Calculated properties

At the HSE06-D3(BJ)//r²SCAN+rVV10 level, the reaction O-H* + Si2H6 → O-SiH2(SiH3)* + H2 on amorphous Al2O3 with 7.2 OH/nm² (cell footprint 1.11 nm²) (remark: not checked against measurements; includes a surface proton's move; one patch of a glass that a learned potential made; the slab has a lower form) shows a reaction energy (from the separated reactants to the adsorbed products) of -0.46 eV, a reaction energy (from the separated reactants to the separated products) of -0.36 eV, a reaction energy (from the separated reactants to the separated products, with the surface annealed) of -1.15 eV and a desorption energy of the gaseous product of 0.10 eV.
At the rev-vdW-DF2//r²SCAN+rVV10 level, the reaction MoCl5 → MoCl4* + Cl* at a full inhibitor layer of bis(dimethylamino)dimethylsilane (bound by SiMe2(NMe2)2 + H* → SiC4H12N* + C2H7N; 2.0 per nm²), less one molecule per cell, on amorphous TiO2 with 4.1 OH/nm² (cell footprint 1.46 nm²) (remark: not checked against measurements; a product has no bond to the surface, and might desorb; one patch of a glass that a learned potential made) shows a reaction energy (from the separated reactants to the adsorbed products) of -1.52 eV.
According to HSE06-D3(BJ)//r²SCAN+rVV10, the reaction PCl3 → PCl* + Cl* + Cl* on bare (100)-oriented Si surface reconstructed into a p(2×2) pattern of tilted dimers (cell footprint 1.18 nm²) (remark: not checked against measurements) has a reaction energy (from the separated reactants to the adsorbed products) of -4.00 eV.
According to optB88-vdW//rev-vdW-DF2, the breakup of surface-bound CH3CH2CH2C into an adsorbed CH3CH2CHC fragment and one hydrogen adatom on the scandium/silicon-terminated (010) face of ScSi (c the shortest axis, b the longest) (remark: not checked against measurements; the program warned about an electronic state) has a reaction energy (each species adsorbed separately) of -0.07 eV.
According to r²SCAN+rVV10//rev-vdW-DF2, the reaction C2H4* → CH2CH* + H* on Si-terminated MnP-type RhSi(011) (axes b < a < c) (remark: not checked against measurements) has a reaction energy (each species adsorbed separately) of 0.35 eV.
According to r²SCAN+rVV10//rev-vdW-DF2, the dissociation of adsorbed SiH(CH3)2 into adsorbed Si(CH3)2 and H on Ru(0001) (remark: not checked against measurements) has a reaction energy (each species adsorbed separately) of -0.04 eV.
At the rev-vdW-DF2 on r²SCAN+rVV10 geometries level, the reaction Si-O + HF → Si-F + H-O of one molecule with one Si-O bond in borosilicate glass with a 4:15 molar ratio of boron to silicon (model composition Si30B8O72) (for one representative 1.61 Å Si–O bond, attacked Si coordinated by 4 O, leaving O by 2 Si, Si–O–Si angle 148°) (remark: the same calculation in r2SCAN+rVV10 missed its lab check on reaction energies; the glass is a bond-switching model) shows a reaction energy (from the free gas and the empty glass, negative if favourable) of 0.28 eV.
At the optB88-vdW//rev-vdW-DF2 level, the dissociation of adsorbed BNB into adsorbed BN and B on Mo(321) (remark: not checked against measurements) shows a reaction energy (each species adsorbed separately) of -0.65 eV.